HSE06 on r²SCAN geometries run on low-density a-InGaZnO4 model with ρ = 5.53 g·cm⁻³, O atom (bonded to 1 In and 2 Ga; 2.72 Å from the defect) at an O vacancy holding one H (charge -1; as H on metal; the missing O was bonded to 2 In and 1 Ga; nearest metals Ga at 2.0 Å, In at 2.6 Å, In at 2.9 Å, Ga at 2.9 Å and Zn at 3.3 Å) (remark: such values missed their lab check; a learned potential made the glass; metals trap two of the electrons, and in HSE06 such forms are almost never as stable as charge +1) finished: C_Q (e²qQ/h) of ¹⁷O = 5.53 MHz
LAK on r²SCAN geometries run on amorphous In-Ga-Zn oxide (In:Ga:Zn = 4:2:3), O atom (bonded to 2 In and 2 Zn; 3.18 Å from the defect) at interstitial H (charge +1; as a hydroxyl; nearest metals Zn at 2.3 Å, In at 2.6 Å, In at 2.6 Å, Zn at 2.6 Å and In at 3.0 Å) (remark: such values missed their lab check; a learned potential made the glass; the structure isn't a minimum in HSE06; includes a lasting rearrangement of the glass) finished: C_Q (e²qQ/h) of ¹⁷O = -2.47 MHz
LAK on r²SCAN geometries run on amorphous Ga-Zn oxide (Ga:Zn = 2:1), O atom (bonded to 3 Ga; 3.14 Å from the defect) at interstitial H (charge +1; as a hydroxyl; nearest metals Ga at 2.2 Å, Ga at 2.3 Å, Ga at 2.6 Å, Ga at 2.8 Å and Ga at 3.4 Å) (remark: such values missed their lab check; a learned potential made the glass) finished: C_Q (e²qQ/h) of ¹⁷O = 3.87 MHz
LAK on r²SCAN geometries run on In2O3 in the amorphous phase, O atom (bonded to 3 In at 2.03 to 2.11 Å), pristine, quenched model 3 (remark: such values missed their lab check; a learned potential made the glass) finished: C_Q (e²qQ/h) of ¹⁷O = 5.15 MHz
r²SCAN run on amorphous In-Ga-Zn-O (In:Ga:Zn = 1:1:2), O atom (bonded to 2 In, 1 Ga and 1 Zn; 3.71 Å from the defect) at interstitial H (charge -1; as a hydroxyl; nearest metals Ga at 2.4 Å, In at 2.6 Å, Zn at 2.9 Å, Ga at 3.1 Å and Ga at 3.3 Å) (remark: such values missed their lab check; a learned potential made the glass; metals trap two of the electrons, and in HSE06 such forms are almost never as stable as charge +1; includes a lasting rearrangement of the glass; the sign means little, as η is near 1) finished: C_Q (e²qQ/h) of ¹⁷O = -3.22 MHz, asymmetry parameter of the nuclear quadrupole interaction = 0.97
r²SCAN run on amorphous In-Ga-Zn-O (In:Ga:Zn = 5:1:3), O atom (bonded to 1 In, 1 Ga and 1 Zn at 1.84 to 2.12 Å), pristine, quenched model 2 (remark: such values missed their lab check; a learned potential made the glass) finished: C_Q (e²qQ/h) of ¹⁷O = 4.90 MHz, asymmetry parameter of the nuclear quadrupole interaction = 0.29
r²SCAN run on indium gallium oxide (amorphous, 1 In per 5 Ga), O atom (bonded to 1 In and 2 Ga; 2.48 Å from the defect) at interstitial H (charge -1; as H on metal; nearest metals Ga at 1.7 Å, In at 2.3 Å, Ga at 2.5 Å, In at 2.8 Å and In at 3.1 Å) (remark: such values missed their lab check; a learned potential made the glass; usually not the lowest form at this charge) finished: C_Q (e²qQ/h) of ¹⁷O = 5.32 MHz, asymmetry parameter of the nuclear quadrupole interaction = 0.26
r²SCAN with semicore states run on amorphous In-Ga-Zn oxide (In:Ga:Zn = 4:1:1), O atom (bonded to 2 Ga and 1 Zn at 1.81 to 1.95 Å), defect-free, quenched sample 2 (remark: such values missed their lab check; a learned potential made the glass) finished: C_Q (e²qQ/h) of ¹⁷O = 5.37 MHz
r²SCAN run on amorphous In-Ga-Zn-O (In:Ga:Zn = 2:1:1), O atom (bonded to 2 In and 1 Ga at 2.02 to 2.06 Å), pristine, quenched model 7 (remark: such values missed their lab check; a learned potential made the glass) finished: C_Q (e²qQ/h) of ¹⁷O = 5.71 MHz, asymmetry parameter of the nuclear quadrupole interaction = 0.46
HSE06 on r²SCAN geometries run on amorphous In-Ga-Zn-O (In:Ga:Zn = 3:1:1), O atom (bonded to 4 In; 3.72 Å from the defect) at interstitial H (charge +1; as a hydroxyl; nearest metals Ga at 2.6 Å, In at 2.6 Å, In at 2.6 Å, In at 3.0 Å and Zn at 3.2 Å) (remark: such values missed their lab check; a learned potential made the glass) finished: C_Q (e²qQ/h) of ¹⁷O = 2.10 MHz
HSE06 on r²SCAN geometries run on gallium zinc oxide (amorphous, 5 Ga per 1 Zn), O atom (bonded to 3 Ga; to 4 Ga without the defect; 3.36 Å from the defect) at interstitial H (charge +1; as a hydroxyl; nearest metals Ga at 2.3 Å, Ga at 2.4 Å, Ga at 2.5 Å, Ga at 2.5 Å and Ga at 3.1 Å) (remark: such values missed their lab check; a learned potential made the glass) finished: C_Q (e²qQ/h) of ¹⁷O = 4.26 MHz
HSE06 on r²SCAN geometries run on amorphous In-Ga-Zn oxide (In:Ga:Zn = 1:3:2), O atom (bonded to 1 In and 2 Ga; 2.68 Å from the defect) at an O vacancy holding two H (charge +2; as one H on metal and a hydroxyl; the missing O was bonded to 2 In and 1 Ga; nearest metals Ga at 1.9 Å, In at 2.1 Å, In at 2.2 Å, Ga at 3.2 Å and Ga at 3.2 Å) (remark: such values missed their lab check; a learned potential made the glass) finished: C_Q (e²qQ/h) of ¹⁷O = 5.59 MHz
r²SCAN with semicore states run on amorphous In-Ga-Zn-O (In:Ga:Zn = 3:1:2), O atom (bonded to 2 In and 2 Zn at 1.96 to 2.18 Å), pristine, quenched model 4 (remark: such values missed their lab check; a learned potential made the glass) finished: C_Q (e²qQ/h) of ¹⁷O = 1.76 MHz
r²SCAN run on amorphous In-Ga-Zn oxide (In:Ga:Zn = 2:1:3), O atom (bonded to 3 In; to 4 In without the defect; 3.79 Å from the defect) at interstitial H (charge -1; as a hydroxyl; nearest metals Ga at 2.4 Å, Zn at 2.5 Å, Zn at 2.5 Å, In at 2.5 Å and Zn at 2.6 Å) (remark: such values missed their lab check; a learned potential made the glass; it may ionize in a larger cell; metals trap two of the electrons, and in HSE06 such forms are almost never as stable as charge +1; includes a lasting rearrangement of the glass) finished: C_Q (e²qQ/h) of ¹⁷O = 3.63 MHz, asymmetry parameter of the nuclear quadrupole interaction = 0.01
LAK on r²SCAN geometries run on amorphous In-Ga-Zn-O (In:Ga:Zn = 2:1:2), O atom (bonded to 2 In, 1 Ga and 1 Zn at 1.88 to 2.23 Å), pristine, quenched model 3 (remark: such values missed their lab check; a learned potential made the glass) finished: C_Q (e²qQ/h) of ¹⁷O = 4.15 MHz
r²SCAN run on indium gallium oxide (amorphous, 1 In per 2 Ga), O atom (bonded to 2 In and 1 Ga; 2.57 Å from the defect) at an O vacancy holding one H (charge +1; as H on metal; the missing O was bonded to 4 In; nearest metals In at 2.1 Å, In at 2.2 Å, In at 2.3 Å, Ga at 3.3 Å and In at 3.6 Å) (remark: such values missed their lab check; a learned potential made the glass) finished: C_Q (e²qQ/h) of ¹⁷O = 4.13 MHz, asymmetry parameter of the nuclear quadrupole interaction = 0.57
r²SCAN run on amorphous In-Ga-Zn-O (In:Ga:Zn = 1:1:4), O atom (neighbours Zn at 1.95 Å (which has 3 O), Zn at 1.95 Å (4 O), In at 2.17 Å (5 O), In at 2.29 Å (5 O); 3.07 Å from the defect) at an O vacancy holding one H (charge +1; as H on metal; the missing O was bonded to 4 Zn; nearest metals Zn at 1.9 Å, Zn at 2.1 Å, Zn at 2.4 Å, Zn at 2.8 Å and Zn at 2.9 Å) (remark: such values missed their lab check; a learned potential made the glass; the sign means little, as η is near 1) finished: C_Q (e²qQ/h) of ¹⁷O = -1.07 MHz, asymmetry parameter of the nuclear quadrupole interaction = 0.80
LAK on r²SCAN geometries run on amorphous In-Ga-Zn-O (In:Ga:Zn = 2:2:1), O atom (bonded to 1 In and 2 Ga at 1.80 to 2.17 Å) (the lower in coupling of 2 such), pristine, quenched model 3 (remark: such values missed their lab check; a learned potential made the glass; the sign means little, as η is near 1) finished: C_Q (e²qQ/h) of ¹⁷O = -4.09 MHz
HSE06 on r²SCAN geometries run on amorphous In-Ga-Zn-O (In:Ga:Zn = 3:2:1), O atom (bonded to 3 In and 1 Zn; to 3 In without the defect; 2.90 Å from the defect) at an O vacancy (charge +2; the missing O was bonded to 3 In and 1 Ga; nearest metals Ga at 2.1 Å, In at 2.3 Å, In at 2.4 Å, In at 2.8 Å and Zn at 2.9 Å) (remark: such values missed their lab check; a learned potential made the glass; includes a lasting rearrangement of the glass) finished: C_Q (e²qQ/h) of ¹⁷O = -1.77 MHz
LAK on r²SCAN geometries run on amorphous In-Ga-Zn-O (In:Ga:Zn = 5:1:6), O atom (bonded to 3 In and 1 Ga; 3.83 Å from the defect) at an O vacancy (charge 0; the missing O was bonded to 2 In and 2 Zn; nearest metals In at 1.4 Å, Zn at 2.2 Å, Zn at 2.6 Å, Zn at 2.6 Å and In at 2.7 Å) (remark: such values missed their lab check; a learned potential made the glass; the sign means little, as η is near 1) finished: C_Q (e²qQ/h) of ¹⁷O = 1.74 MHz
HSE06 on r²SCAN geometries run on indium gallium oxide (amorphous, 1 In per 1 Ga), O atom (neighbours Ga at 1.83 Å (which has 4 O), Ga at 1.92 Å (4 O), In at 2.12 Å (5 O); 3.94 Å from the defect) at an O vacancy (charge +2; the missing O was bonded to 1 In and 2 Ga; nearest metals Ga at 1.7 Å, Ga at 1.8 Å, In at 2.1 Å, Ga at 3.0 Å and Ga at 3.2 Å) (remark: such values missed their lab check; a learned potential made the glass) finished: C_Q (e²qQ/h) of ¹⁷O = 5.73 MHz, asymmetry parameter of the nuclear quadrupole interaction = 0.38
HSE06 on r²SCAN geometries run on Ga2O3 in the amorphous phase, O atom (bonded to 3 Ga; 3.73 Å from the defect) at interstitial H (charge +1; as a hydroxyl; nearest metals Ga at 2.4 Å, Ga at 2.4 Å, Ga at 2.7 Å, Ga at 2.7 Å and Ga at 2.7 Å) (remark: such values missed their lab check; a learned potential made the glass) finished: C_Q (e²qQ/h) of ¹⁷O = 5.40 MHz
r²SCAN run on gallium zinc oxide (amorphous, 1 Ga per 5 Zn), O atom (bonded to 4 Zn; 3.99 Å from the defect) at interstitial H (charge -1; as a hydroxyl; nearest metals Zn at 2.4 Å, Zn at 2.4 Å, Zn at 2.6 Å, Zn at 2.6 Å and Zn at 3.3 Å) (remark: such values missed their lab check; a learned potential made the glass; it may ionize in a larger cell; metals trap two of the electrons, and in HSE06 such forms are almost never as stable as charge +1; includes a lasting rearrangement of the glass) finished: C_Q (e²qQ/h) of ¹⁷O = 2.87 MHz, asymmetry parameter of the nuclear quadrupole interaction = 0.49
r²SCAN with semicore states run on amorphous In-Ga-Zn-O (In:Ga:Zn = 1:3:6), O atom (bonded to 2 Ga and 1 Zn at 1.78 to 2.16 Å), pristine, quenched model 2 (remark: such values missed their lab check; a learned potential made the glass; the sign means little, as η is near 1) finished: C_Q (e²qQ/h) of ¹⁷O = 4.66 MHz
LAK on r²SCAN geometries run on indium gallium oxide (amorphous, 2 In per 1 Ga), O atom (bonded to 1 In and 2 Ga; to 2 In and 2 Ga without the defect; 3.18 Å from the defect) at interstitial H (charge +1; as a hydroxyl; nearest metals In at 2.5 Å, In at 2.6 Å, Ga at 2.6 Å, In at 2.6 Å and In at 2.7 Å) (remark: such values missed their lab check; a learned potential made the glass; the sign means little, as η is near 1) finished: C_Q (e²qQ/h) of ¹⁷O = -3.18 MHz
LAK on r²SCAN geometries run on amorphous In-Ga-Zn-O (In:Ga:Zn = 1:4:1), O atom (bonded to 3 Ga; 3.81 Å from the defect) at interstitial H (charge -1; as a hydroxyl; nearest metals Ga at 2.4 Å, Zn at 2.5 Å, Zn at 2.5 Å, Ga at 2.8 Å and In at 3.0 Å) (remark: such values missed their lab check; a learned potential made the glass; it may ionize in a larger cell; metals trap two of the electrons, and in HSE06 such forms are almost never as stable as charge +1) finished: C_Q (e²qQ/h) of ¹⁷O = 5.25 MHz
r²SCAN run on amorphous In-Zn oxide (In:Zn = 1:1), O atom (bonded to 2 In and 2 Zn; 3.98 Å from the defect) at interstitial H (charge -1; as H on metal; nearest metals In at 2.0 Å, In at 2.0 Å, Zn at 2.8 Å, In at 2.9 Å and In at 3.8 Å) (remark: such values missed their lab check; a learned potential made the glass; usually not the lowest form at this charge) finished: C_Q (e²qQ/h) of ¹⁷O = 1.93 MHz, asymmetry parameter of the nuclear quadrupole interaction = 0.53